Simulation summary

SevenNet-0 (machine-learned potential) run on CrIrMnSi(110) (F-43m, no. 216), 6.2 Å film finished: surface formation energy = 1.5 J m⁻²
HSE06 hybrid DFT run on fluorite-type CoSi2 (Fm-3m, no. 225), Sb at the Co position (Sb_Co), 1 in 8 finished: substitutional energy = 3.7 eV